Simulation summary

Calculations on the O vacancy (VO) in rutile (TiO2) (charge +1, spin 1/2, about Cs symmetry, nucleus: Ti with 6 O at 1.91 to 1.99 Å, 3.51 Å from the atom with the most spin) with r²SCAN on HSE06 geometries (remark: hardly checked against measurements for such a metal; the defect's images may have set the spin's place; much of the isotropic part may be the PAW potential's error; its structure isn't quite that of the measured centre; the orbital term is left out, and may be large; in a test radical the isotropic part was over 25% off the all-electron value) yield an isotropic ⁴⁷Ti hyperfine coupling a of -2.82 MHz.